Computed values

VOCl, two-dimensional structure, +1% in-plane biaxial strain by r2SCAN+rVV10 => ionization potential 5.83 eV
MoSbF (P-6m2) by rev-vdW-DF2 => mean atomic volume 18.6 A^3/atom
anatase-type ZrO2, -2% biaxial strain parallel to (110) by LDA => CBM effective mass 0.56 m₀
HfSnS2Te2, two-dimensional structure, +3% in-plane uniaxial strain perpendicular to the shortest lattice vector, other dimensions fixed by RPBE => calculated E_g 0.00 eV